DFT results

| formula | space group | method | remark | heat of formation [eV per atom] | expt. |
|---|---|---|---|---|---|
| tricopper silicide | #65 | BEEF-vdW | - | 0.0 | Cu3Si (phase not stated): formation enthalpy = -0.0352 eV/atom |
| TlNbO3 | P4mm | DFT-PBEsol | doubtful: it relaxed to a cell whose proportions differ from the given one's by over 8% | -2.1 | - |
| NiRhW$_{6}$ | #200 | MACE-MPA-0 (machine-learned potential) | - | 0.1 | - |
| MnHfF6 | R-3 | DFT-HSE06 | - | -3.6 | - |